PbZrO4 (P2/c) / r²SCAN / formation energy from the elements: -2.32 eV per atom